Formula  Symmetry  Theory  Result
monoclinic SrCeI<sub>4</sub>  C2/c, no. 15  r2SCAN+U  rms displacement at 298 K (Sr, a) 0.149 Å; rms displacement at 298 K (Sr, b) 0.149 Å; rms displacement at 298 K (Sr, c) 0.145 Å; rms displacement at 298 K (Ce, a) 0.111 Å; rms displacement at 298 K (Ce, b) 0.124 Å; rms displacement at 298 K (Ce, c) 0.109 Å
orthorhombic LaFeSi<sub>2</sub>  Cmcm, no. 63  DFT-r2SCAN  rms displacement at 298 K (Si, a) 0.084 Å; rms displacement at 298 K (Si, b) 0.084 Å; rms displacement at 298 K (Si, c) 0.073 Å
Mn4RhS8  C2/m  DFT-r2SCAN  rms displacement at 298 K (S, a) 0.088 Å; rms displacement at 298 K (S, b) 0.082 Å; rms displacement at 298 K (S, c) 0.086 Å
Ba3YScS6  R-3c  r2SCAN+rVV10  rms displacement at 298 K (Ba, c) 0.097 Å; rms displacement at 298 K (Ba, perpendicular to c) 0.094 Å; rms displacement at 298 K (Y, c) 0.073 Å; rms displacement at 298 K (Y, perpendicular to c) 0.088 Å; rms displacement at 298 K (Sc, c) 0.076 Å; rms displacement at 298 K (Sc, perpendicular to c) 0.087 Å